Within r²SCAN, an O atom (bonded to 2 In and 2 Zn; 3.81 Å from the defect) at an O vacancy holding two H (charge +2; as one H on metal and a hydroxyl; the missing O was bonded to 2 In and 2 Zn; nearest metals In at 2.2 Å, In at 2.6 Å, Zn at 2.7 Å, Zn at 3.0 Å and In at 3.8 Å) in a-In–Ga–Zn–O with cation ratio In:Ga:Zn = 2:1:2 (remark: not checked against measurements; a learned potential made the glass; the structure isn't a minimum in HSE06; without the cell's charged background, about 0.2 eV higher per unit of positive charge; with the core hole its sign may differ) is found to have an initial-state contribution to the O 1s binding energy shift from the average over O atoms in the defect-free film of 0.54 eV and an initial-state ΔBE(O 1s) vs. the same atom without the defect of 0.39 eV.

Within HSE06 + Boltzmann transport with a constant mean free path, rock-salt LaBi (at the r2SCAN equilibrium geometry) (remark: not checked against measurements; without dispersion, so weakly bound layers or chains may lie too far apart; its Fermi surface is small, so slight doping could change this greatly) is found to have a transverse ordinary magnetoresistance Δρ/ρ0 (three-axis mean, B × mean free path = 100 T·nm) of 4.7 %, a transverse ordinary magnetoresistance Δρ/ρ0 (three-axis mean, B × mean free path = 1000 T·nm) of 190 %, a longitudinal orbital MR ratio [ρ(B) − ρ(0)]/ρ(0) at Bℓ = 100 T nm, three-axis mean of 0.44 % and a longitudinal orbital MR ratio [ρ(B) − ρ(0)]/ρ(0) at Bℓ = 1000 T nm, three-axis mean of 2.8 %.

the gas-phase abstraction Ta((CH3)3CN)(N(CH3)2)3 + H → Ta((CH3)3CN)(CH3NCH2)(N(CH3)2)2 + H2 was studied in transition-state theory with Eckart tunneling on PBE0-D3(BJ)//ωB97X-D3(BJ) (remark: not checked against measurements), where its log₁₀[k∞(100 °C)/(cm³ molec⁻¹ s⁻¹)] equals -10.5, its log₁₀[k∞(200 °C)/(cm³ molec⁻¹ s⁻¹)] equals -10.4, its log₁₀[k∞(300 °C)/(cm³ molec⁻¹ s⁻¹)] equals -10.3 and its log₁₀[k∞(400 °C)/(cm³ molec⁻¹ s⁻¹)] equals -10.2.

Within HSE06, V_O with 2 added H near the a-Al2O3/a-InGaZn4O7 interface (a-Al2O3 side of interface 1, d = 0.2 Å) (remark: one site in one model; a nearby site is lower; a lower state of another sort isn't counted; a lower structure may be missing; its depth differs with its charge; not checked against measurements) is found to have an E_bind (>0 if bound) with respect to 2 separate H_i at 6.9 Å inside a-InGaZn4O7, EF at the a-InGaZn4O7 conduction-band minimum of -0.33 eV.

the gas-phase reaction [Mg(OSiMe3)2]2 → 2 Mg(OSiMe3)2 was studied in PBE0-D3(BJ) (remark: not checked against measurements), where its dissociation enthalpy at 298 K equals 284.6 kJ mol⁻¹ and its reaction entropy ΔSr (298 K, 1 bar) equals 212 J/(mol K).

The reaction Ru(dmbd)(CO)3 → Ru(dmbd)(CO)2* + CO* (Ru(dmbd)(CO)3 = tricarbonyl(2,3-dimethylbutadiene)ruthenium) at a full inhibitor layer of ethanol (bound by EtOH → C2H5O* + ½ H2; 6.7 per nm²), less one molecule per cell, on pristine TiN(100) (slab cell with a surface area of 1.78 nm²) was studied in r2SCAN+rVV10, where its interatomic distance between the reacting ruthenium and carbon atoms at the transition state equals 2.83 Å, its interatomic distance between the reacting ruthenium and nitrogen atoms at the transition state equals 4.78 Å and its interatomic distance between the reacting carbon and titanium atoms at the transition state equals 2.46 Å.

A Cl atom (in Cl4HMoO; bonded to Mo; one of 4 alike) of the adsorbed product of the step O-H* + MoOCl4 → O-MoCl4(OH)* on SiO2(101) (α-cristobalite, single SiOH: 4.9 nm⁻²) (areal coverage of 0.61 per square nanometer) was studied in r2SCAN on r2SCAN+rVV10 geometries (remark: the product may have lower forms), where its atoms-in-molecules (AIM) charge on Cl in the ground state equals -0.44 e, its Cl Bader charge (core-hole state, incl. hole charge) equals 0.10 e, its increase in the adsorbate's Bader electron population with the core hole (an overestimate of the charge transfer) equals 0.18 and its full span of initial-state Cl 2p3/2 XPS shifts within the set of like atoms (highest − lowest) equals 0.61 eV.

An O atom (neighbours Ga at 1.83 Å (which has 4 O), Ga at 1.84 Å (3 O), Zn at 2.07 Å (5 O); 3.01 Å from the defect) at an O vacancy (charge +1; the missing O was bonded to 3 Ga; nearest metals Ga at 1.8 Å, Ga at 1.8 Å, Ga at 2.6 Å, Ga at 3.5 Å and Ga at 3.5 Å) in amorphous gallium-zinc oxide (2:1 Ga:Zn) was studied in LAK on r2SCAN geometries (remark: not checked against measurements; a learned potential made the glass; this form is never the stable one in HSE06), where its isotropic component of the ¹⁷O hyperfine tensor equals -54.3 MHz, its smallest-magnitude principal component of the oxygen-17 hyperfine interaction equals -42.9 MHz, its principal value of A(¹⁷O) with the second-largest magnitude equals -43.3 MHz and its ¹⁷O hyperfine tensor eigenvalue of greatest magnitude equals -76.8 MHz.

Within RPBE, NiBe (Pm-3m) (remark: not checked against measurements; the lattice has imaginary phonons at 295 K in one or more functionals) is found to have a ballistic-limit conductance per cross-sectional area, current crossing the (001) plane of 1.02 ×10¹⁵ S/m², a ballistic-limit conductance per cross-sectional area, current crossing the (110) plane of 1.01 ×10¹⁵ S/m², a ballistic-limit conductance per cross-sectional area, current crossing the (111) plane of 1.05 ×10¹⁵ S/m² and a direction-averaged specific Sharvin conductance of 1.02 ×10¹⁵ S/m².

single Sn atom on free-standing monolayer 1H-WSe2 with one Se of the top layer substituted by O (adsorbed state reached from the upper face, periodic substrate layer of 81 atoms) was studied in HSE06+rVV10 on r2SCAN+rVV10 geometries, where its HOMO level, with the atom-side vacuum level as zero equals -4.25 eV and its E_LUMO vs. vacuum level on the side with the atom equals -3.56 eV.

Within ωB97M-V//ωB97X-D3(BJ), dissociative ionization of gaseous PH2(NH2) by electron impact to give PH2 + NH2⁺ + 2 e⁻ (remark: not checked against measurements) is found to have an Eth (thermochemical, 0 K) of 14.37 eV.

Within harmonic transition-state theory on r2SCAN+rVV10//rev-vdW-DF2, the reaction SiF2I2* → SiF2I* + I* on Si-terminated NiSi2(111) (remark: the same calculation in rev-vdW-DF2 missed its lab check on barriers) is found to have a log10(kf/s⁻¹) at 200 °C of 9.2, a log10(kf/s⁻¹) at 300 °C of 9.8, a log10(kf/s⁻¹) at 400 °C of 10.2, a log10 of the reverse reaction rate per site in s⁻¹ at unit coverages and 300 °C of -1.0 and a log10 of the reactive sticking probability at 300 °C of -3.3.